Calculations on Re dissolved in niobium trialuminide (NbAl3) in No. 139 (element-rich limits at μ_i = μ_i(pure element) or where a vacancy formation energy reaches zero, other compounds neglected) with RPBE on r2SCAN geometries (remark: the same calculation in r2SCAN missed its lab check; this route is in doubt) yield an equilibrium activation energy of diffusion by Al vacancies, from its most stable site (Nb-rich) of 2.44 eV and an equilibrium activation energy of diffusion by Al vacancies, from its most stable site (Al-rich) of 5.23 eV.